DFT results

Pd₂B (space group Pnnm, no. 58), r2SCAN-relaxed structure, c < a < b; r2SCAN + SOC + Boltzmann transport with a constant mean free path (remark: not checked against measurements); orbital MR (B ⊥ I, Bλ = 100 T nm, three-axis average) 0.68 %; orbital MR (B ⊥ I, Bλ = 1000 T nm, three-axis average) 20 %; longitudinal orbital magnetoresistance Δρ/ρ at Bℓ = 100 T nm, averaged over three axes 0.15 %; longitudinal orbital magnetoresistance Δρ/ρ at Bℓ = 1000 T nm, averaged over three axes 5.6 %
D019 lanthanum trialuminide, structure optimized with r2SCAN; HSE06 + Boltzmann transport with a constant mean free path (remark: not checked against measurements); orbital MR (B ⊥ I, Bλ = 100 T nm, three-axis average) 3.5 %; orbital MR (B ⊥ I, Bλ = 1000 T nm, three-axis average) 75 %; longitudinal orbital magnetoresistance Δρ/ρ at Bℓ = 100 T nm, averaged over three axes 1.5 %; longitudinal orbital magnetoresistance Δρ/ρ at Bℓ = 1000 T nm, averaged over three axes 27 %
T2-molybdenum borosilicide, structure optimized with r2SCAN; LAK + Boltzmann transport with a constant mean free path (remark: not checked against measurements); orbital MR (B ⊥ I, Bλ = 100 T nm, three-axis average) 4.1 %; orbital MR (B ⊥ I, Bλ = 1000 T nm, three-axis average) 60 %; longitudinal orbital magnetoresistance Δρ/ρ at Bℓ = 100 T nm, averaged over three axes 2.1 %; longitudinal orbital magnetoresistance Δρ/ρ at Bℓ = 1000 T nm, averaged over three axes 23 %
Pt₃Ge₂ (space group Cmcm, no. 63), crystal structure from r2SCAN, cell edges a, c, b in order of increasing length; r2SCAN + Boltzmann transport with a constant mean free path (remark: not checked against measurements); orbital MR (B ⊥ I, Bλ = 100 T nm, three-axis average) 1.6 %; orbital MR (B ⊥ I, Bλ = 1000 T nm, three-axis average) 40 %; longitudinal orbital magnetoresistance Δρ/ρ at Bℓ = 100 T nm, averaged over three axes 1.1 %; longitudinal orbital magnetoresistance Δρ/ρ at Bℓ = 1000 T nm, averaged over three axes 23 %
BaAg (space group Pnma, no. 62), r2SCAN-optimized geometry with lattice parameters b < c < a; LAK + Boltzmann transport with a constant mean free path (remark: not checked against measurements); orbital MR (B ⊥ I, Bλ = 100 T nm, three-axis average) 3.3 %; orbital MR (B ⊥ I, Bλ = 1000 T nm, three-axis average) 92 %; longitudinal orbital magnetoresistance Δρ/ρ at Bℓ = 100 T nm, averaged over three axes 1.9 %; longitudinal orbital magnetoresistance Δρ/ρ at Bℓ = 1000 T nm, averaged over three axes 35 %
SrAu2Ge2 (space group I4/mmm), r2SCAN structure; LAK + Boltzmann transport with a constant mean free path (remark: not checked against measurements); orbital MR (B ⊥ I, Bλ = 100 T nm, three-axis average) 1.1 %; orbital MR (B ⊥ I, Bλ = 1000 T nm, three-axis average) 27 %; longitudinal orbital magnetoresistance Δρ/ρ at Bℓ = 100 T nm, averaged over three axes 0.27 %; longitudinal orbital magnetoresistance Δρ/ρ at Bℓ = 1000 T nm, averaged over three axes 7.8 %
LaNi₄B (space group P6/mmm, no. 191), structure optimized with r2SCAN; LAK + Boltzmann transport with a constant mean free path (remark: not checked against measurements); orbital MR (B ⊥ I, Bλ = 100 T nm, three-axis average) 2.2 %; orbital MR (B ⊥ I, Bλ = 1000 T nm, three-axis average) 50 %; longitudinal orbital magnetoresistance Δρ/ρ at Bℓ = 100 T nm, averaged over three axes 1.2 %; longitudinal orbital magnetoresistance Δρ/ρ at Bℓ = 1000 T nm, averaged over three axes 31 %
Y₂BiO₂ (space group I4/mmm, no. 139), structure optimized with r2SCAN; LAK + Boltzmann transport with a constant mean free path (remark: not checked against measurements); orbital MR (B ⊥ I, Bλ = 100 T nm, three-axis average) 0.52 %; orbital MR (B ⊥ I, Bλ = 1000 T nm, three-axis average) 21 %; longitudinal orbital magnetoresistance Δρ/ρ at Bℓ = 100 T nm, averaged over three axes 0.18 %; longitudinal orbital magnetoresistance Δρ/ρ at Bℓ = 1000 T nm, averaged over three axes 4.9 %
LiMg2Tl (space group Fm-3m), r2SCAN structure; LAK + Boltzmann transport with a constant mean free path (remark: not checked against measurements; the lattice has imaginary phonons at 295 K in one or more functionals); orbital MR (B ⊥ I, Bλ = 100 T nm, three-axis average) 2.6 %; orbital MR (B ⊥ I, Bλ = 1000 T nm, three-axis average) 75 %; longitudinal orbital magnetoresistance Δρ/ρ at Bℓ = 100 T nm, averaged over three axes 1.6 %; longitudinal orbital magnetoresistance Δρ/ρ at Bℓ = 1000 T nm, averaged over three axes 32 %
ScIr₃B₄ (space group P6₃/m, no. 176), structure optimized with r2SCAN; r2SCAN + Boltzmann transport with a constant mean free path (remark: not checked against measurements); orbital MR (B ⊥ I, Bλ = 100 T nm, three-axis average) 2.9 %; orbital MR (B ⊥ I, Bλ = 1000 T nm, three-axis average) 95 %; longitudinal orbital magnetoresistance Δρ/ρ at Bℓ = 100 T nm, averaged over three axes 0.83 %; longitudinal orbital magnetoresistance Δρ/ρ at Bℓ = 1000 T nm, averaged over three axes 13 %
MgNi6Si6 (space group P6/mmm), r2SCAN structure; HSE06 + Boltzmann transport with a constant mean free path (remark: not checked against measurements); orbital MR (B ⊥ I, Bλ = 100 T nm, three-axis average) 2.0 %; orbital MR (B ⊥ I, Bλ = 1000 T nm, three-axis average) 49 %; longitudinal orbital magnetoresistance Δρ/ρ at Bℓ = 100 T nm, averaged over three axes 1.1 %; longitudinal orbital magnetoresistance Δρ/ρ at Bℓ = 1000 T nm, averaged over three axes 19 %
Y₄RuCd (space group F4̄3m, no. 216), structure optimized with r2SCAN; r2SCAN + Boltzmann transport with a constant mean free path (remark: not checked against measurements); orbital MR (B ⊥ I, Bλ = 100 T nm, three-axis average) 7.4 %; orbital MR (B ⊥ I, Bλ = 1000 T nm, three-axis average) 180 %; longitudinal orbital magnetoresistance Δρ/ρ at Bℓ = 100 T nm, averaged over three axes 3.2 %; longitudinal orbital magnetoresistance Δρ/ρ at Bℓ = 1000 T nm, averaged over three axes 29 %
rutile tantalum dioxide, structure optimized with r2SCAN; r2SCAN + SOC + Boltzmann transport with a constant mean free path (remark: not checked against measurements; the lattice has imaginary phonons at 295 K in one or more functionals); orbital MR (B ⊥ I, Bλ = 100 T nm, three-axis average) 0.32 %; orbital MR (B ⊥ I, Bλ = 1000 T nm, three-axis average) 17 %; longitudinal orbital magnetoresistance Δρ/ρ at Bℓ = 100 T nm, averaged over three axes 0.16 %; longitudinal orbital magnetoresistance Δρ/ρ at Bℓ = 1000 T nm, averaged over three axes 7.8 %
Hg₃NbF₆ (space group P3̄1m, no. 162), structure optimized with r2SCAN; LAK + Boltzmann transport with a constant mean free path (remark: not checked against measurements; without dispersion, so weakly bound layers or chains may lie too far apart); orbital MR (B ⊥ I, Bλ = 100 T nm, three-axis average) 0.81 %; orbital MR (B ⊥ I, Bλ = 1000 T nm, three-axis average) 25 %; longitudinal orbital magnetoresistance Δρ/ρ at Bℓ = 100 T nm, averaged over three axes 0.14 %; longitudinal orbital magnetoresistance Δρ/ρ at Bℓ = 1000 T nm, averaged over three axes 1.7 %
YIrSi₃ (space group I4mm, no. 107), structure optimized with r2SCAN; HSE06 + Boltzmann transport with a constant mean free path (remark: not checked against measurements); orbital MR (B ⊥ I, Bλ = 100 T nm, three-axis average) 0.80 %; orbital MR (B ⊥ I, Bλ = 1000 T nm, three-axis average) 27 %; longitudinal orbital magnetoresistance Δρ/ρ at Bℓ = 100 T nm, averaged over three axes 0.24 %; longitudinal orbital magnetoresistance Δρ/ρ at Bℓ = 1000 T nm, averaged over three axes 8.3 %
Sc₂Pd (space group Fd3̄m, no. 227), structure optimized with r2SCAN; LAK + Boltzmann transport with a constant mean free path (remark: not checked against measurements; it has a gap, or nearly one, in some functional, so may be no metal); orbital MR (B ⊥ I, Bλ = 100 T nm, three-axis average) 1.6 %; orbital MR (B ⊥ I, Bλ = 1000 T nm, three-axis average) 47 %; longitudinal orbital magnetoresistance Δρ/ρ at Bℓ = 100 T nm, averaged over three axes 0.91 %; longitudinal orbital magnetoresistance Δρ/ρ at Bℓ = 1000 T nm, averaged over three axes 19 %
LuAuSi (space group P6̄m2, no. 187), structure optimized with r2SCAN; HSE06 + Boltzmann transport with a constant mean free path (remark: not checked against measurements); orbital MR (B ⊥ I, Bλ = 100 T nm, three-axis average) 1.2 %; orbital MR (B ⊥ I, Bλ = 1000 T nm, three-axis average) 76 %; longitudinal orbital magnetoresistance Δρ/ρ at Bℓ = 100 T nm, averaged over three axes 0.11 %; longitudinal orbital magnetoresistance Δρ/ρ at Bℓ = 1000 T nm, averaged over three axes 2.3 %
LaGeI (space group P3̄m1, no. 164), structure optimized with r2SCAN; r2SCAN + Boltzmann transport with a constant mean free path (remark: not checked against measurements; without dispersion, so weakly bound layers or chains may lie too far apart); orbital MR (B ⊥ I, Bλ = 100 T nm, three-axis average) 1.9 %; orbital MR (B ⊥ I, Bλ = 1000 T nm, three-axis average) 81 %; longitudinal orbital magnetoresistance Δρ/ρ at Bℓ = 100 T nm, averaged over three axes 1.1 %; longitudinal orbital magnetoresistance Δρ/ρ at Bℓ = 1000 T nm, averaged over three axes 7.6 %
Rb₂Hg₇ (space group P3̄m1, no. 164), structure optimized with r2SCAN; r2SCAN + SOC + Boltzmann transport with a constant mean free path (remark: not checked against measurements); orbital MR (B ⊥ I, Bλ = 100 T nm, three-axis average) 2.7 %; orbital MR (B ⊥ I, Bλ = 1000 T nm, three-axis average) 68 %; longitudinal orbital magnetoresistance Δρ/ρ at Bℓ = 100 T nm, averaged over three axes 1.1 %; longitudinal orbital magnetoresistance Δρ/ρ at Bℓ = 1000 T nm, averaged over three axes 20 %
ScOsB₂ (space group Pnma, no. 62), r2SCAN-relaxed structure, b < a < c; r2SCAN + SOC + Boltzmann transport with a constant mean free path (remark: not checked against measurements); orbital MR (B ⊥ I, Bλ = 100 T nm, three-axis average) 2.0 %; orbital MR (B ⊥ I, Bλ = 1000 T nm, three-axis average) 61 %; longitudinal orbital magnetoresistance Δρ/ρ at Bℓ = 100 T nm, averaged over three axes 0.66 %; longitudinal orbital magnetoresistance Δρ/ρ at Bℓ = 1000 T nm, averaged over three axes 11 %
MgNi₆Ge₆ (space group P6/mmm, no. 191), structure optimized with r2SCAN; LAK + Boltzmann transport with a constant mean free path (remark: not checked against measurements); orbital MR (B ⊥ I, Bλ = 100 T nm, three-axis average) 3.0 %; orbital MR (B ⊥ I, Bλ = 1000 T nm, three-axis average) 69 %; longitudinal orbital magnetoresistance Δρ/ρ at Bℓ = 100 T nm, averaged over three axes 1.6 %; longitudinal orbital magnetoresistance Δρ/ρ at Bℓ = 1000 T nm, averaged over three axes 25 %
LiIrIn₂ (space group Fm3̄m, no. 225), structure optimized with r2SCAN; PBEsol + Boltzmann transport with a constant mean free path (remark: not checked against measurements); orbital MR (B ⊥ I, Bλ = 100 T nm, three-axis average) 0.39 %; orbital MR (B ⊥ I, Bλ = 1000 T nm, three-axis average) 15 %; longitudinal orbital magnetoresistance Δρ/ρ at Bℓ = 100 T nm, averaged over three axes 0.33 %; longitudinal orbital magnetoresistance Δρ/ρ at Bℓ = 1000 T nm, averaged over three axes 11 %
LiAuSn (space group P6₃/mmc, no. 194), structure optimized with r2SCAN; LAK + Boltzmann transport with a constant mean free path (remark: not checked against measurements); orbital MR (B ⊥ I, Bλ = 100 T nm, three-axis average) 2.4 %; orbital MR (B ⊥ I, Bλ = 1000 T nm, three-axis average) 49 %; longitudinal orbital magnetoresistance Δρ/ρ at Bℓ = 100 T nm, averaged over three axes 1.0 %; longitudinal orbital magnetoresistance Δρ/ρ at Bℓ = 1000 T nm, averaged over three axes 14 %
D022 NbPd₃ (space group I4/mmm, no. 139), structure optimized with r2SCAN; PBEsol + Boltzmann transport with a constant mean free path (remark: not checked against measurements); orbital MR (B ⊥ I, Bλ = 100 T nm, three-axis average) 0.40 %; orbital MR (B ⊥ I, Bλ = 1000 T nm, three-axis average) 22 %; longitudinal orbital magnetoresistance Δρ/ρ at Bℓ = 100 T nm, averaged over three axes 0.19 %; longitudinal orbital magnetoresistance Δρ/ρ at Bℓ = 1000 T nm, averaged over three axes 12 %
HfSiSe (space group P4/nmm), r2SCAN structure; r2SCAN + Boltzmann transport with a constant mean free path (remark: not checked against measurements); orbital MR (B ⊥ I, Bλ = 100 T nm, three-axis average) 5.3 %; orbital MR (B ⊥ I, Bλ = 1000 T nm, three-axis average) 150 %; longitudinal orbital magnetoresistance Δρ/ρ at Bℓ = 100 T nm, averaged over three axes 3.3 %; longitudinal orbital magnetoresistance Δρ/ρ at Bℓ = 1000 T nm, averaged over three axes 42 %
Hf₃Ni₄Ge₄ (space group Immm, no. 71), r2SCAN-relaxed structure, a < b < c; r2SCAN + Boltzmann transport with a constant mean free path (remark: not checked against measurements); orbital MR (B ⊥ I, Bλ = 100 T nm, three-axis average) 2.0 %; orbital MR (B ⊥ I, Bλ = 1000 T nm, three-axis average) 65 %; longitudinal orbital magnetoresistance Δρ/ρ at Bℓ = 100 T nm, averaged over three axes 0.58 %; longitudinal orbital magnetoresistance Δρ/ρ at Bℓ = 1000 T nm, averaged over three axes 11 %
NbVP (space group Pnma), r2SCAN structure, axes b < a < c; HSE06 + Boltzmann transport with a constant mean free path (remark: not checked against measurements); orbital MR (B ⊥ I, Bλ = 100 T nm, three-axis average) 2.6 %; orbital MR (B ⊥ I, Bλ = 1000 T nm, three-axis average) 56 %; longitudinal orbital magnetoresistance Δρ/ρ at Bℓ = 100 T nm, averaged over three axes 1.4 %; longitudinal orbital magnetoresistance Δρ/ρ at Bℓ = 1000 T nm, averaged over three axes 27 %
Li2CuP (space group P63/mmc), r2SCAN structure; PBEsol + Boltzmann transport with a constant mean free path (remark: not checked against measurements); orbital MR (B ⊥ I, Bλ = 100 T nm, three-axis average) 1.7 %; orbital MR (B ⊥ I, Bλ = 1000 T nm, three-axis average) 45 %; longitudinal orbital magnetoresistance Δρ/ρ at Bℓ = 100 T nm, averaged over three axes 0.11 %; longitudinal orbital magnetoresistance Δρ/ρ at Bℓ = 1000 T nm, averaged over three axes 1.9 %
YOsB2 (space group Pnma), r2SCAN structure, axes b < a < c; LAK + Boltzmann transport with a constant mean free path (remark: not checked against measurements); orbital MR (B ⊥ I, Bλ = 100 T nm, three-axis average) 2.3 %; orbital MR (B ⊥ I, Bλ = 1000 T nm, three-axis average) 66 %; longitudinal orbital magnetoresistance Δρ/ρ at Bℓ = 100 T nm, averaged over three axes 1.2 %; longitudinal orbital magnetoresistance Δρ/ρ at Bℓ = 1000 T nm, averaged over three axes 18 %
RuAl₆ (space group Cmcm, no. 63), r2SCAN-relaxed structure, b < a < c; r2SCAN + SOC + Boltzmann transport with a constant mean free path (remark: not checked against measurements); orbital MR (B ⊥ I, Bλ = 100 T nm, three-axis average) 4.1 %; orbital MR (B ⊥ I, Bλ = 1000 T nm, three-axis average) 110 %; longitudinal orbital magnetoresistance Δρ/ρ at Bℓ = 100 T nm, averaged over three axes 1.8 %; longitudinal orbital magnetoresistance Δρ/ρ at Bℓ = 1000 T nm, averaged over three axes 21 %
CaPtGe₂ (space group Immm, no. 71), r2SCAN-relaxed structure, a < b < c; r2SCAN + SOC + Boltzmann transport with a constant mean free path (remark: not checked against measurements); orbital MR (B ⊥ I, Bλ = 100 T nm, three-axis average) 1.7 %; orbital MR (B ⊥ I, Bλ = 1000 T nm, three-axis average) 50 %; longitudinal orbital magnetoresistance Δρ/ρ at Bℓ = 100 T nm, averaged over three axes 0.84 %; longitudinal orbital magnetoresistance Δρ/ρ at Bℓ = 1000 T nm, averaged over three axes 24 %
LuAu2 (space group I4/mmm), r2SCAN structure; LAK + Boltzmann transport with a constant mean free path (remark: not checked against measurements); orbital MR (B ⊥ I, Bλ = 100 T nm, three-axis average) 0.48 %; orbital MR (B ⊥ I, Bλ = 1000 T nm, three-axis average) 19 %; longitudinal orbital magnetoresistance Δρ/ρ at Bℓ = 100 T nm, averaged over three axes 0.24 %; longitudinal orbital magnetoresistance Δρ/ρ at Bℓ = 1000 T nm, averaged over three axes 10 %